Task: estimate the HSE06 on r²SCAN geometries result for an extra Ir atom in amorphous Y2O3 (charge 0, mean over cells) (remark: not checked against measurements; a learned potential made the glass).
Answer: barrier to migrate 10 Å from its lowest site 3.12 eV

Q: What does r²SCAN+rVV10 on r²SCAN geometries give for one extra Tl atom in 7% F fluorosilicate glass (SiOF) (total charge +1, sample mean over the set of cells) (remark: not checked against measurements; the glass is a bond-switching model)?
A: The barrier to migrate 10 Å from its lowest site is 1.11 eV.

Task: estimate the PBEsol on r²SCAN geometries result for interstitially incorporated Ga in amorphous ZrO2 (total charge +3, sample mean over the set of cells) (remark: not checked against measurements; a learned potential made the glass).
Answer: barrier to migrate 10 Å from its lowest site 3.27 eV

Task: estimate the r²SCAN+rVV10 on r²SCAN geometries result for interstitially incorporated Pt in amorphous Si3N4 (total charge 0, sample mean over the set of cells) (remark: not checked against measurements; a learned potential made the glass; the guest binds to a flaw of the glass in some cells; a lower path may be missing; the glass settles at the lowest site, which raises the barrier).
Answer: barrier to migrate 10 Å from its lowest site 3.93 eV

Q: What does HSE06 on r²SCAN geometries give for an extra Ti atom in organosilicate glass (SiCOH) with one methyl group to each Si (charge +1, mean over cells) (remark: not checked against measurements; the glass is a bond-switching model; a saddle is unconfirmed; an electronic state is unsure; a lower path may be missing)?
A: The barrier to migrate 10 Å from its lowest site is 1.88 eV.

Task: estimate the PBEsol on r²SCAN geometries result for interstitially incorporated Ni in amorphous In2O3 (total charge +3, sample mean over the set of cells) (remark: not checked against measurements; a learned potential made the glass; a lower path may be missing).
Answer: barrier to migrate 10 Å from its lowest site 2.41 eV

Q: What does PBEsol on r²SCAN geometries give for interstitially incorporated Na in amorphous GeS2 (total charge +1, sample mean over the set of cells) (remark: not checked against measurements; a learned potential made the glass; the guest binds to a flaw of the glass in some cells)?
A: The barrier to migrate 10 Å from its lowest site is 0.39 eV.

Task: estimate the r²SCAN+rVV10 on r²SCAN geometries result for an extra Ni atom in organosilicate glass (SiCOH) with one methyl group to each Si (charge +1, mean over cells) (remark: not checked against measurements; the glass is a bond-switching model).
Answer: barrier to migrate 10 Å from its lowest site 1.03 eV

Q: What does PBEsol on r²SCAN geometries give for an excess Sb atom dissolved in OSG (SiCOH) with 1 methyl : 3 Si (total charge 0, sample mean over the set of cells) (remark: not checked against measurements; the glass is a bond-switching model)?
A: The barrier to migrate 10 Å from its lowest site is 2.03 eV.

Q: What does r2SCAN meta-GGA give for an extra Co atom in amorphous Al3O3N (charge +1, mean over cells) (remark: not checked against measurements; a learned potential made the glass; a lower path may be missing)?
A: The barrier to migrate 10 Å from its lowest site is 2.28 eV.

Q: What does PBEsol on r²SCAN geometries give for interstitially incorporated Ta in amorphous Al2O3 (total charge 0, sample mean over the set of cells) (remark: not checked against measurements; a learned potential made the glass; a lower path may be missing)?
A: The barrier to migrate 10 Å from its lowest site is 4.50 eV.

Q: What does HSE06 on r²SCAN geometries give for interstitially incorporated Ir in amorphous TiO2 (total charge +3, sample mean over the set of cells) (remark: not checked against measurements; a learned potential made the glass)?
A: The barrier to migrate 10 Å from its lowest site is 3.30 eV.

Q: What does DD-PBE0 on r²SCAN geometries give for interstitially incorporated Ti in amorphous In2O3 (total charge +4, sample mean over the set of cells) (remark: not checked against measurements; a learned potential made the glass; may be too low, as a lower state was found; a lower path may be missing)?
A: The barrier to migrate 10 Å from its lowest site is 2.90 eV.

Q: What does PBEsol on r²SCAN geometries give for interstitially incorporated Rh in amorphous As2Se3 (total charge 0, sample mean over the set of cells) (remark: not checked against measurements; a learned potential made the glass; a lower path may be missing; the guest binds to a flaw of the glass in some cells)?
A: The barrier to migrate 10 Å from its lowest site is 1.67 eV.

Task: estimate the r²SCAN+rVV10 on r²SCAN geometries result for an extra Be atom in porous organosilicate glass (SiCOH) with two methyl groups to three Si (charge 0, mean over cells) (remark: not checked against measurements; the glass is a bond-switching model; a saddle is unconfirmed; a lower path may be missing).
Answer: barrier to migrate 10 Å from its lowest site 2.85 eV

Task: estimate the HSE06 on r²SCAN geometries result for interstitially incorporated La in amorphous GeO2 (total charge +1, sample mean over the set of cells) (remark: not checked against measurements; a learned potential made the glass; a lower path may be missing).
Answer: barrier to migrate 10 Å from its lowest site 3.32 eV

Task: estimate the DD-PBE0 on r²SCAN geometries result for one additional Ni atom in an amorphous borosilicate network with four B atoms per 15 Si atoms (total charge +1, sample mean over the set of cells) (remark: not checked against measurements; the glass is a bond-switching model).
Answer: barrier to migrate 10 Å from its lowest site 0.69 eV

Q: What does r2SCAN meta-GGA give for interstitially incorporated Mo in amorphous Zn2SiO4 (total charge +3, sample mean over the set of cells) (remark: not checked against measurements; a learned potential made the glass)?
A: The barrier to migrate 10 Å from its lowest site is 3.22 eV.

Q: What does r²SCAN+rVV10 on r²SCAN geometries give for interstitial Rh in Si-rich a-SiN:H (13 at.% H) (total charge 0, sample mean over the set of cells) (remark: not checked against measurements; the glass is a bond-switching model)?
A: The barrier to migrate 10 Å from its lowest site is 2.68 eV.

Task: estimate the PBEsol on r²SCAN geometries result for zinc interstitial in methylated silica glass (SiCOH) with two methyls per three silicon atoms (total charge 0, sample mean over the set of cells) (remark: not checked against measurements; the glass is a bond-switching model; a lower path may be missing).
Answer: barrier to migrate 10 Å from its lowest site 0.83 eV

Task: estimate the DD-PBE0 on r²SCAN geometries result for interstitial Y in a-SiCN:H with 21 at.% H (total charge +1, sample mean over the set of cells) (remark: not checked against measurements; the glass is a bond-switching model; the guest binds to a flaw of the glass in some cells; the glass settles at the lowest site, which raises the barrier; a lower path may be missing).
Answer: barrier to migrate 10 Å from its lowest site 3.74 eV

Task: estimate the r2SCAN meta-GGA result for interstitial Nb in a-SiN:H with 20 at.% H (total charge 0, sample mean over the set of cells) (remark: not checked against measurements; the glass is a bond-switching model; a lower path may be missing; charge or spin leaves the guest in some cells).
Answer: barrier to migrate 10 Å from its lowest site 3.83 eV

Q: What does r²SCAN+rVV10 on r²SCAN geometries give for interstitially incorporated Ru in amorphous CaMgSi2O6 (total charge 0, sample mean over the set of cells) (remark: not checked against measurements; a learned potential made the glass)?
A: The barrier to migrate 10 Å from its lowest site is 2.50 eV.

Task: estimate the r²SCAN+rVV10 on r²SCAN geometries result for interstitially incorporated Co in amorphous Si4O5N2 (total charge 0, sample mean over the set of cells) (remark: not checked against measurements; a learned potential made the glass; charge or spin leaves the guest in some cells; an electronic state is unsure; a lower path may be missing).
Answer: barrier to migrate 10 Å from its lowest site 2.17 eV

Task: estimate the HSE06 on r²SCAN geometries result for copper interstitial in methylated silica glass (SiCOH) with two methyls per three silicon atoms (total charge 0, sample mean over the set of cells) (remark: not checked against measurements; the glass is a bond-switching model; charge or spin leaves the guest in some cells; a lower path may be missing).
Answer: barrier to migrate 10 Å from its lowest site 1.06 eV

Task: estimate the PBEsol on r²SCAN geometries result for interstitially incorporated Ni in amorphous AlN (total charge +1, sample mean over the set of cells) (remark: not checked against measurements; a learned potential made the glass; a lower path may be missing).
Answer: barrier to migrate 10 Å from its lowest site 2.43 eV

Task: estimate the PBEsol on r²SCAN geometries result for an isolated Ag atom dissolved interstitially in a-C:H (H atomic fraction 36%) (total charge 0, sample mean over the set of cells) (remark: not checked against measurements; the glass is a bond-switching model; charge or spin leaves the guest in some cells; an electronic state is unsure; may be too low, as a lower state was found; a lower path may be missing).
Answer: barrier to migrate 10 Å from its lowest site 1.15 eV

Q: What does HSE06 on r²SCAN geometries give for interstitially incorporated Mo in amorphous WO3 (total charge +6, sample mean over the set of cells) (remark: not checked against measurements; a learned potential made the glass; a saddle is unconfirmed; a lower path may be missing; the glass settles at the lowest site, which raises the barrier)?
A: The barrier to migrate 10 Å from its lowest site is 3.14 eV.

Task: estimate the HSE06 on r²SCAN geometries result for interstitially incorporated Ni in amorphous GeO2 (total charge 0, sample mean over the set of cells) (remark: not checked against measurements; a learned potential made the glass; charge or spin leaves the guest in some cells; an electronic state is unsure).
Answer: barrier to migrate 10 Å from its lowest site 2.48 eV

Task: estimate the r2SCAN meta-GGA result for interstitially incorporated Zn in amorphous La2Si2O7 (total charge +2, sample mean over the set of cells) (remark: not checked against measurements; a learned potential made the glass; a lower path may be missing).
Answer: barrier to migrate 10 Å from its lowest site 2.56 eV

Task: estimate the PBEsol on r²SCAN geometries result for an extra Ti atom in amorphous Si3N4 (charge +1, mean over cells) (remark: not checked against measurements; a learned potential made the glass; the guest binds to a flaw of the glass in some cells; a lower path may be missing).
Answer: barrier to migrate 10 Å from its lowest site 3.82 eV